DFT results

Q: What does r2SCAN give for the Ni impurity in a Σ7 [-111](321) symmetric tilt boundary of FCC Rh (1.23 at/nm² of solute) (remark: this method missed its lab check)?
A: The lowest segregation energy E_seg,min with respect to the most stable solute site in bulk Rh (negative if bound) is -0.23 eV.

Q: What does PBEsol give for C diffusion along the coherent interface of Rh(111) with Ru(0001) (coincidence lattice with 1:1 surface cells, θ = 0°, ε(Ru) = -0.6%, -0.6%) (remark: the same calculation in r2SCAN missed its lab check; an idealized interface)?
A: The segregation energy from the Rh lattice interior, most stable bulk site as reference (negative = stable segregation) is -0.05 eV.

Task: estimate the PBEsol result for S diffusion along the coincidence interface of Rh(111) with TiN(001) (16:11 surface unit cells, twist angle 4.3°, in-plane strain in TiN of 2.4% and -0.8%) (remark: the same calculation in r2SCAN missed its lab check; an idealized interface).
Answer: segregation energy from the Rh lattice interior, most stable bulk site as reference (negative = stable segregation) -1.34 eV